Computed values

Tc<sub>2</sub>Ti in I4/mmm was studied in r2SCAN, where its density equals 9.23 g/cm3, its energy relative to competing phases equals 18 meV/atom, its energy of cohesion equals 6.14 eV/atom and its Fermi-level density of states equals 0.60 per eV per atom.
Within a fit to the RPA's screening (on r²SCAN's bands), Sn<sub>3</sub>Zn<sub>3</sub>Cu<sub>6</sub>Se<sub>4</sub>S<sub>8</sub> in Cm is found to have a reciprocal screening length of 1.23 Å⁻¹.
Pb<sub>2</sub>Se<sub>5</sub> in P1 was studied in HSE06 with spin-orbit coupling where it matters, at 300 K, where its valence-band DOS effective mass m<sub>d</sub>* from HSE06 equals 0.59 m0.
Within r2SCAN, Cd<sub>3</sub>IrLa<sub>3</sub> in Fd-3m is found to have an E<sub>form</sub> of -0.55 eV/atom.